| Compound | Space group | System | Functional | Remark | Result |
|---|---|---|---|---|---|
| monoclinic HfO2 | P21/c | S on O's site next to Zr on Hf's site, charge -1, spin 1/2, on the O site with 3 Hf at a mean 2.08 Å, about C1 symmetry, nucleus: Hf with 7 O at 2.05 to 2.25 Å, 3.49 Å from the atom with the most spin | DD-PBE0 on HSE06 geometries | - | net spin on the atom (in its Voronoi cell) 0.012 electrons |
| 4H-SiC | P63mc | Mg on Si's site next to interstitial C, 4H polytype, charge -1, spin 1/2, on the quasi-cubic site of Si, about Cs symmetry, nucleus: Si with 5 C at 1.85 to 1.95 Å, 1.95 Å from the atom with the most spin | r2SCAN on HSE06 geometries | - | net spin on the atom (in its Voronoi cell) 0.049 electrons |
| diamond cubic Si | Fd-3m | (Au_{Si} + Liᵢ) complex, charge 0, spin 1, about C3v symmetry, nucleus: Si with 3 Si at 2.33 Å and 1 Au at 2.36 Å, 2.36 Å from the atom with the most spin | hybrid DFT (HSE06) | the ground state is unsure | net spin on the atom (in its Voronoi cell) 0.018 electrons; net s spin on the atom (in its PAW sphere) -0.004 electrons; net p spin on the atom (in its PAW sphere) -0.004 electrons; net d spin on the atom (in its PAW sphere) 0.008 electrons |
| sapphire (Al₂O₃) | - | (Mg_{Al} + Zn_{Al}) complex, charge 0, spin 1, about C1 symmetry, nucleus: Zn with 6 O at 1.92 to 2.24 Å, part of the defect, 2.24 Å from the atom with the most spin | r2SCAN on HSE06 geometries | - | net spin on the atom (in its Voronoi cell) 0.170 electrons |
| alpha-quartz SiO₂ | - | (Sn_{Si} + Sn_{Si}) complex, charge -1, spin 1/2, about C1 symmetry, nucleus: Sn with 4 O at 1.93 to 1.97 Å, part of the defect, 1.97 Å from the atom with the most spin | DD-PBE0 on HSE06 geometries | a lower, rearranged state exists | net spin on the atom (in its Voronoi cell) 0.140 electrons |
| ordered Hf₀.₅Zr₀.₅O₂ | Pc | (La_{Hf} + Ti_{Hf}) complex, polar orthorhombic phase, Hf and Zr in alternate (001) planes, charge 0, spin 1/2, about C1 symmetry, nucleus: Zr with 7 O at 2.03 to 2.24 Å, 3.21 Å from the atom with the most spin | r2SCAN on HSE06 geometries | a lower, rearranged state exists | net spin on the atom (in its Voronoi cell) -0.004 electrons |
| beta-Ga₂O₃ | C2/m | Os_{Ga}, charge +1, spin 1, on the Ga site with 6 O at a mean 2.00 Å, about Cs symmetry, nucleus: Os with 6 O at 1.96 to 2.06 Å, part of the defect and with the most spin | hybrid DFT (HSE06) | - | net spin on the atom (in its Voronoi cell) 1.503 electrons; net s spin on the atom (in its PAW sphere) 0.076 electrons; net p spin on the atom (in its PAW sphere) 0.011 electrons; net d spin on the atom (in its PAW sphere) 1.510 electrons; net f spin on the atom (in its PAW sphere) -0.010 electrons |
| tetragonal rutile SnO₂ | - | Ca_{Sn}, charge 0, spin 1, about C2v symmetry, nucleus: Sn with 6 O at 1.99 to 2.08 Å, 4.78 Å from the atom with the most spin, mean of 2 alike | r2SCAN on HSE06 geometries | - | net spin on the atom (in its Voronoi cell) -0.001 electrons |
| cubic GaAs | - | (Ga_{As} + Ga_{As}) complex, charge -1, spin 1/2, about C1 symmetry, nucleus: Ga with 4 Ga at 2.37 to 2.53 Å, part of the defect, 3.59 Å from the atom with the most spin | DD-PBE0 on HSE06 geometries | sensitive to the k-mesh | net spin on the atom (in its Voronoi cell) 0.012 electrons |
| baddeleyite (ZrO₂) | - | (Cl_{O} + Ga_{Zr}) complex, charge -1, spin 1/2, on the O site with 3 Zr at a mean 2.09 Å, about C1 symmetry, nucleus: Ga with 5 O at 1.90 to 2.11 Å and 1 Cl at 2.34 Å, part of the defect, 4.63 Å from the atom with the most spin | DD-PBE0 on HSE06 geometries | this charge is never the stable one | net spin on the atom (in its Voronoi cell) 0.000 electrons |
| alpha-quartz GeO2 | P3121 | Y on Ge's site, charge 0, spin 1/2, about C1 symmetry, nucleus: Y with 6 O at 2.04 to 3.05 Å, part of the defect, 2.48 Å from the atom with the most spin | PBEsol on HSE06 geometries | a lower, rearranged state exists | net spin on the atom (in its Voronoi cell) -0.008 electrons |
| zinc-blende GaP | F-43m | Ga on P's site, charge +1, spin 3/2, about Td symmetry, nucleus: P with 4 Ga at 2.36 Å, 6.68 Å from the atom with the most spin, mean of 12 alike | PBEsol on HSE06 geometries | the ground state is unsure | net spin on the atom (in its Voronoi cell) 0.003 electrons |